Q: What does GGA-PBEsol give for a (100)-oriented surface of CaNi2Ga2 (space group P4/nmm) (d_slab = 6.2 Å)?
A: The surface formation energy is 1.26 J/m2.

Task: estimate the r²SCAN result for a (0001)-oriented surface of Ti3W4 (space group R-3m) (d_slab = 19.0 Å).
Answer: calculated bandgap energy 0.00 eV

Q: What does GGA-PBEsol give for Mo3Al4 (space group I4/mmm)?
A: The density of states N(E) averaged over approximately EF ± 0.4 eV is 0.684 states/eV per atom.

Q: What does r²SCAN give for As substituting for Se (next to 4 Cd) in Cd3Hg3S4Se2 (space group P3m1) (1 in 6) (remark: doubtful: the moment doesn't fit the electron count, so bands are partly filled on this k-mesh)?
A: The total magnetic moment per cell is 0.556 μ_B and the largest on-site spin moment is 0.110 μ_B.

Q: What does r²SCAN give for Au substituting for W in WV2O6 (space group P42/mnm) (1 in 4)?
A: The density of states N(E) averaged over approximately EF ± 0.4 eV is 0.298 states/eV per atom, the spin polarization around the Fermi energy is 91.59 %, the total magnetic moment per cell is 11 μ_B and the largest on-site spin moment is 1.493 μ_B.

Q: What does r²SCAN give for a (110)-oriented surface of Ti6C3N2 (space group C2/m) (d_slab = 8.7 Å)?
A: The density of states N(E) averaged over approximately EF ± 0.2 eV is 0.508 states/eV per atom.

Task: estimate the N12 result for a (0001)-oriented surface of Y2Pt6P (space group R-3m) (d_slab = 5.7 Å).
Answer: work function Φ 4.62 eV

Q: What does r²SCAN give for Sb substituting for Te (3-fold site) in Fr2Zn2Te3 (space group P-1) (1 in 15)?
A: The a is 4.451 angstrom, the lattice parameter b is 7.843 angstrom, the lattice parameter c is 8.704 angstrom, the average of the 3 shortest interatomic distances from the doping site is 2.637 angstrom and the volumetric strain based on volume per atom is -0.447 %.

Task: estimate the r²SCAN result for InAl3As2P2 (space group Pmm2).
Answer: bulk modulus B 78 GPa

Task: estimate the r²SCAN result for the (100) surface of NdSF (space group P4/nmm) (9.7 Å film).
Answer: total magnetic moment per atom 1.00 μ_B/atom

Task: estimate the SG4 result for Ag2Cu5Al5 (space group P3m1).
Answer: density of states N(E) averaged over approximately EF ± 0.4 eV 0.313 states/eV per atom

Q: What does HSEsol give for a film, in (100) orientation, of ZrVSb (≈8-Å-thick layer, indices in the ordered crystal's lattice basis)?
A: The work function Φ is 4.24 eV.

Q: What does HSEsol give for Be replacing Si in beta-Sr2SiO4 (space group P21/c) (substituted fraction x = 1/4)?
A: The calculated maximum bandgap in the neighbourhood of the Fermi energy is 3.429 eV, the calculated energy gap between occupied and unoccupied states is 2.494 eV, the total magnetic moment per cell is 2 μ_B and the largest on-site spin moment is 0.619 μ_B.

Task: estimate the GGA-PBEsol result for the (001) surface of GdVO3 (space group Pnma) (10.5 Å film) (remark: not the ground state).
Answer: density of states N(E) averaged over approximately EF ± 0.2 eV 0.670 states/eV per atom, spin polarization around the Fermi energy 40.29 % and largest on-site spin moment 6.875 μ_B

Q: What does r²SCAN+D3(BJ) give for Rh2Cu5 (space group C2/c)?
A: The volume per atom is 12.0 A^3/atom.

Task: estimate the r²SCAN result for a (010)-oriented surface of HgZnSe2 (space group Cm) (d_slab = 6.2 Å).
Answer: ionization energy 5.72 eV

Q: What does BLYP give for a neutral Ge vacancy in Ca2AlGeP (space group P21/m) (30-atom cell, from the pure elements) (remark: doubtful: it includes the strain energy of another functional's geometry)?
A: The energy of formation is 2.01 eV.

Task: estimate the HSE result for a (001)-oriented surface of In3AsS2 (space group Immm) (d_slab = 11.9 Å).
Answer: calculated bandgap energy 0.00 eV

Task: estimate the rVV10 result for a neutral Nb-on-Ta antisite in Ta2NbWS8 (space group P-6m2) (36-atom cell, from the pure elements).
Answer: energy of formation -0.05 eV

Task: estimate the r²SCAN result for a (100)-oriented surface of La3RhAu (space group Cmcm) (d_slab = 8.2 Å).
Answer: calculated bandgap energy 0.00 eV

Task: estimate the r²SCAN result for a neutral Ga-on-Hf antisite (6-fold site) in Hf3GaC2 (space group P63/mmc) (simulation box of 36 atoms).
Answer: density of states N(E) averaged over approximately EF ± 0.4 eV 0.231 states/eV per atom

Task: estimate the r²SCAN result for a (100)-oriented surface of SnTe3 (space group P4/nmm) (d_slab = 4.4 Å).
Answer: surface formation energy 0.23 J/m2

Q: What does r²SCAN give for a neutral Zn-site vacancy (12-fold site) in LaPt4Zn6 (space group P-6m2) (simulation box of 33 atoms)?
A: The average nearest-neighbor outward relaxation at the defect site is -0.039 angstrom and the maximum displacement of a host atom from its unrelaxed position is 0.149 angstrom.

Task: estimate the r²SCAN result for a (010)-oriented surface of K2Cd3SnP4 (space group Cm) (d_slab = 4.3 Å).
Answer: ionization energy 3.47 eV